Within HISS+SOC, Rb$_{2}$PbCl$_{6}$ (P$\bar{3}$m1) is found to have a theoretical energy gap of 3.29 eV.
In2STeSe (Cc) was studied in DFT-HSE06, where its theoretical energy gap equals 1.92 eV.
Within DFT-HSE06, LuNi$_{4}$Au (F$\bar{4}$3m) (on the lattice of HfNi4Au) is found to have a theoretical energy gap of 0.00 eV.
AuIn$_{3}$As$_{2}$Te$_{2}$ (P$\bar{4}$m2) was studied in DFT-r2SCAN, where its theoretical energy gap equals 0.00 eV.
Within DSH, BeZnTeSe (Cc) is found to have a theoretical energy gap of 3.31 eV.
Within revTPSS, AgSnSb (F$\bar{4}$3m) is found to have a theoretical energy gap of 0.00 eV.
Within HSE12s, Ga4CN2O (I-42m) is found to have a theoretical energy gap of 2.92 eV.
Within DFT-r2SCAN, CaNiSi$_{2}$ (R3m) is found to have a theoretical energy gap of 0.00 eV.
Within DFT-HSE06, Ga$_{2}$CS (I$\bar{4}$2d) (on the lattice of Al2CS) is found to have a theoretical energy gap of 2.48 eV.
Within r²SCAN+D3(BJ), In4NAs3 (Amm2) is found to have a theoretical energy gap of 0.00 eV.
TaSiTe (P4/nmm) was studied in SCAN+rVV10, where its theoretical energy gap equals 0.00 eV.
LaCoPoO$_{6}$ (P312) was studied in rev-vdW-DF2+U, where its theoretical energy gap equals 1.68 eV.
SrAg4In (F-43m) was studied in rev-vdW-DF2, where its theoretical energy gap equals 0.00 eV.
Ti$_{2}$NbAlC$_{2}$ (P3m1) was studied in HSE03, where its theoretical energy gap equals 0.00 eV.
MgCdZn$_{2}$TeSe$_{3}$ (Cm) (+2.25% shear strain between [010] and [001]) was studied in DFT (LDA), where its theoretical energy gap equals 1.02 eV.
Within r²SCAN+rVV10, Sc$_{2}$N (R$\bar{3}$m) is found to have a theoretical energy gap of 0.00 eV.